Calculated properties

According to LAK on r²SCAN geometries, an O atom (bonded to 2 In and 2 Zn; 4.00 Å from the defect) at an O vacancy holding one H (charge -1; as H on metal; the missing O was bonded to 2 In, 1 Ga and 1 Zn; nearest metals In at 1.8 Å, In at 2.2 Å, Ga at 2.4 Å, Zn at 2.8 Å and Zn at 3.4 Å) in amorphous indium gallium zinc oxide with an atomic ratio of In:Ga:Zn = 2:1:3 (remark: such values missed their lab check; a learned potential made the glass; it may ionize in a larger cell; metals trap two of the electrons, and in HSE06 such forms are almost never as stable as charge +1; includes a lasting rearrangement of the glass) has a NQCC C_Q for ¹⁷O of 3.54 MHz.

According to transition-state theory on RPBE//r²SCAN+rVV10, the reaction F* + H* → HF(g) (recombinative desorption) at two neighbouring top atoms (Ge-F and Sn-H) on otherwise H-covered Ge(111) (1.25 nm² cell) (remark: r2SCAN+rVV10 missed its lab check on barriers) has a log10[k(300 °C)/s⁻¹] of 1.4, a log10[k(400 °C)/s⁻¹] of 3.2 and a log10[k(500 °C)/s⁻¹] of 4.4.

At the HSE level, a carbon–magnesium defect pair (C_Si–Mg_Si) in 4H-SiC (4H polytype, charge 0, spin 1, on the hexagonal site of Si and the quasi-cubic site of Si, about C1 symmetry, nucleus: C with 3 C at 1.42 to 1.56 Å, part of the defect, 2.72 Å from the atom with the most spin) (remark: the ground state is unsure) shows a ¹³C hyperfine tensor eigenvalue with the smallest absolute value of 0.05 MHz, a middle principal component of the carbon-13 HFC tensor (ordered by magnitude) of 3.96 MHz, a principal ¹³C hyperfine coupling constant of largest magnitude of 4.41 MHz and a core spin-polarisation contribution to the ¹³C Fermi contact term of 2.39 MHz.

At the RPBE//r²SCAN+rVV10 level, the removal of one surface atom as Nb(g) on S-adsorbed Nb(110) (θ = 6.5 S/nm², initially adsorbate-free surface) (surface area of 0.92 nm² per cell) (remark: not checked against measurements; an upper bound) shows a minimum removal energy over the sites sampled, any ligands coming from the surface of 7.01 eV.

According to harmonic transition-state theory on rev-vdW-DF2, CO2* → CO* + O* on Ni/Si-terminated NiSi(111) with 8.6 CO/nm² preadsorbed (in-plane cell area 1.16 nm²) (remark: this method missed its lab check on clean surfaces' barriers; the layer rearranges into a higher form than its reference, and a lower one may exist) has a 200 °C forward rate constant, log10(k/s⁻¹) of 9.1, a 300 °C forward rate constant, log10(k/s⁻¹) of 9.8 and a 400 °C forward rate constant, log10(k/s⁻¹) of 10.3.

At the r²SCAN+rVV10 level, the etch step (*NH)(*O)2SiF + H2O(g) → (*O)2SiF(OH)···*NH2 (H2O adding across the Si-N back bond; NH in place of one of the site's O neighbours) on hydroxylated (101) surface of α-cristobalite SiO2 with 4.9 single silanol groups nm⁻² (surface area of 1.63 nm² per cell) shows a Bader charge on the reacting Si atom in the transition state of 3.34 e, a Bader charge on the reacting N atom in the transition state of -1.86 e, a Bader charge on the reacting O atom in the transition state of -1.31 e and a Bader charge on the reacting H atom in the transition state of 0.57 e.

According to HSE, a substitutional mercury atom (Hg_Ge) in Ge (energetically preferred configuration in each charge state) has a P_min (q = -1, EF at VBM), lowest principal value of the elastic dipole tensor Pij (P > 0 for expansion) of -0.1 eV, a second-largest principal value of the elastic dipole tensor Pij at q = -1 with the Fermi level at the valence band edge (positive sign for expansion) of 7.4 eV and a largest elastic dipole eigenvalue at charge -1, Fermi energy at the valence-band maximum (positive if the lattice expands) of 7.4 eV.

At the RPBE on rescaled r²SCAN geometries level, one He atom captured by the Si monovacancy in VSi2 [P6222] (He coordinated by 7 Si and 5 V) (remark: not checked against measurements) shows an interstitial He–vacancy binding energy without zero-point correction (positive = attractive) of 3.11 eV and a zero-point-corrected vacancy binding energy E_bind of interstitial He (ZPE from r2SCAN, positive when binding is favorable) of 3.15 eV.

According to rev-vdW-DF2//r²SCAN+rVV10, the reaction Ti(NMe2)4 → Ti(NMe2)3* + NMe2* (dissociative adsorption) on bare β-Si3N4(0001) (in-plane supercell area of 1.50 nm²) (remark: r2SCAN+rVV10 missed its lab check on barriers; a lower path may exist; other bonds change too) has an activation barrier for the reverse reaction of 1.86 eV.

According to RPBE on rescaled r²SCAN geometries, I bound to a monovacancy in Pt [Fm-3m] (remark: not checked against measurements; run without spin, though r2SCAN would give the crystal moments; the small cell strains the interstitial, raising its energy) has a log₁₀ cv for 50% I trapping at 100 °C (cv in vacancies per host atom) of -69.7, a log₁₀ cv for 50% I trapping at 400 °C (cv in vacancies per host atom) of -38.8 and a log₁₀ cv for 50% I trapping at 800 °C (cv in vacancies per host atom) of -24.5.

According to r²SCAN ΔSCF on r²SCAN+rVV10 geometries, a surface Ga atom (bonded to 4 O; 0.5 Å below the adsorbate-free surface's top heavy atom) beside reacted BCl3 (split into BCl2 (on Ga and O) and Cl (on Ga)) on clean β-Ga2O3(010) surface (θ = 0.73 nm⁻²) (remark: its lab check passed, but had no case like this; the surface is metastable, as it has a lower form; other products may be lower) has a ΔEB(Ga 2p3/2) relative to the substrate line of 0.88 eV, an initial-state component of the Ga 2p3/2 binding energy shift with respect to the substrate line of 0.95 eV and a core-hole screening contribution to the Ga 2p3/2 BE shift relative to the substrate signal of -0.07 eV.

According to GGA-PBEsol, adsorbed atomic C on the (110) surface of W [Im-3m] (unreconstructed, with the step along [1-11], on the vicinal (5 4 -1) surface with terraces 11.6 Å wide, one C per 8.2 Å of step, with C at the step, bonded to 1 W of the step's edge and 2 W of the terrace) has a Δz above the unrelaxed step-edge atoms of 0.99 Å, a lateral position relative to the bulk-terminated step edge (lower-terrace side positive) of -1.34 Å and a d_min(C-W) of 1.99 Å.

According to DD-PBE0 on HSE06 geometries, a copper–tin defect pair (Cu_Zn–Sn_Zn) in ZnO (charge +2, spin 1/2, about C1 symmetry, nucleus: O with 4 Zn at 1.96 to 1.98 Å, 4.88 Å from the atom with the most spin) has a ¹⁷O A_iso of -1.54 MHz, an A_dip(¹⁷O) (A∥ = A_iso + 2A_dip) of -0.70 MHz, a ¹⁷O CQ of -0.26 MHz and a spin-up minus spin-down electron count in the atom's Voronoi cell of 0.004 electrons.

At the r²SCAN+rVV10 level, the etch step H(g) → H (on its neighbour Si), with the surface's Ge-Si parted (the first reaction of H• near the Ge-Si back bond of (*Si)2(*SiH)GeH) on Si0.5Ge0.5(100)-(2×1), with one H on each dimer atom (near the site: one Si atom starts bonded to Si at 2.35, Ge at 2.38, Ge at 2.40, Ge at 2.41 Å, 1.22 nm² cell) (remark: not checked against measurements; one random arrangement of the alloy) shows a reaction energy relative to the separated reactants of -1.19 eV.

According to DD-PBE0 on HSE06 geometries, an aluminum–nitrogen defect pair (Al_Hf–N_O) in ZrHfO4 [Pc] (polar orthorhombic phase, Hf and Zr in alternate (001) planes, charge +3, spin 1/2, on the O site with 2 Hf and 1 Zr at a mean 2.11 Å, about C1 symmetry, nucleus: Zr with 7 O at 2.09 to 2.28 Å, 3.19 Å from the atom with the most spin) (remark: the isotropic part is numerically unsure by about 3 MHz; the isotropic part lacks core polarization) has an isotropic hyperfine parameter a for zirconium-91 of -8.93 MHz.

According to optB88-vdW//rev-vdW-DF2, the reaction Ru(PhEt)(chd)* → Ru(cyclo[C(CH2CH2)CHCHCHCHCH])(chd)* + H* on Ru(10-15) precovered with 5.9 CO per nm² (1.69 nm² cell, PhEt: ethylbenzene, chd: 1,3-cyclohexadiene) (remark: the same calculation in rev-vdW-DF2 missed its lab check on clean surfaces' barriers; a bond is so stretched that an adsorbate may be little more than its pieces; an adsorbate's ring lies on the surface, and has nearly left its metal) has an intrinsic activation energy of the surface step, from the adsorbed reactant of 0.95 eV.